| Formula | System | Theory | Remark | Absolute IR intensity A per cell (E-field perpendicular to the surface) [km/mol] |
|---|---|---|---|---|
| α-cristobalite SiO2(101) with 4.9 single silanols per nm² | band of the antisymmetric Hf-Cl stretch of Cl bonded to Hf (one mode per cell) at the reacting site after the step Ta-O-H* + HfCl4 → Ta-O-HfCl3* + HCl (earlier: TaCl5 binds at O-H and loses Cl as HCl, then H2O replaces the grafted group's Cl with OH, releasing HCl (four times)), 1.6 nm² cell | rev-vdW-DF2 | not checked against measurements; the product may have lower forms; less sure, as it couples to atoms that were held | 3.5 |
| hydroxylated monoclinic HfO2(-111), with 2.3 terminal OH and 2.3 bridging OH per nm² | band of the symmetric Hf-O stretch of OH bonded to two Hf (mixed with the bend of OH bonded to two Hf; Hf-O stretch of OH bonded to two Hf; 2 modes per cell) at the reacting site after the step O-H* + HfCl4 → O-HfCl3* + HCl, 1.3 nm² cell | rev-vdW-DF2 | not checked against measurements; the product may have lower forms; less sure, as it couples to atoms that were held | 20 |
| otherwise H-passivated Si(001)-(2×1) surface | band of the antisymmetric deformation of SiH3 bonded to Ge (2 modes per cell) at the reacting site after the step SiH4(g) → SiH3* + H* (at the two atoms of one dimer (bare Ge and bare Ge)), cell covering 2.4 square nanometres | DFT-PBEsol | not checked against measurements; the product may have lower forms | 1.5 |
| clean α-Al$_2$O$_3$(0001) surface | band of the symmetric Si-C stretch of CH3 bonded to Si (mixed with the Al-O stretch of O bonded to three Al and Si; one mode per cell) at the reacting site after the step SiMe3(NMe2) → SiMe3* + NMe2*, cell covering 1.4 square nanometres | r2SCAN+rVV10 | not checked against measurements; other bonds also changed, which the equation doesn't show; the product may have lower forms | 5.1 |
| O/Ru(0001) at θ = 1/4 ML, hcp hollow sites, (2×2) | band of the antisymmetric deformation of CH3 bonded to C (the higher in wavenumber of 2 such; 3 modes per cell) at the reacting site after the step ZnEt2 → ZnEt* + Et*, cell covering 1.0 square nanometres | rev-vdW-DF2 | not checked against measurements; the product may have lower forms | 0.6 |
| amorphous InGaZnO$_4$ slab bearing 6.9 OH per square nanometer of surface | band of the O-H stretch of hydrogen-bonded OH bonded to Si (one mode per cell) at the reacting site after the step O-SiH2(NEt2)* + H2O → O-SiH2(OH)* + HNEt2 (earlier: SiH2(NEt2)2 binds at O-H and loses NEt2 as HNEt2), cell covering 1.2 square nanometres | rev-vdW-DF2 | not checked against measurements; one small patch, and a learned potential made the glass; the product may have lower forms | 24 |
| β-Si3N4(0001) with 6.0 NH2 and 6.0 NH per nm² | band of the symmetric Hf-N stretch of NH2 bonded to Hf (one mode per cell) at the reacting site after the step N-Hf(NH2)(NEtMe)2* + NH3 → N-Hf(NH2)2(NEtMe)* + HNEtMe (earlier: Hf(NEtMe)4 binds at N-H and loses NEtMe as HNEtMe, then NH3 replaces the grafted group's NEtMe with NH2, releasing HNEtMe), 1.5 nm² cell | DFT-PBEsol | not checked against measurements; the product may have lower forms; less sure, as it couples to atoms that were held | 44 |
| bare molybdenum (110) substrate | band of the C-O stretch of O bonded to C and two Mo (the higher in wavenumber of 2 such; one mode per cell) at the reacting site after the step CoCp(CO)2 → Co(C5H5)(CO)* + CO*, cell covering 1.1 square nanometres | r2SCAN+rVV10 | not checked against measurements; the product may have lower forms | 15 |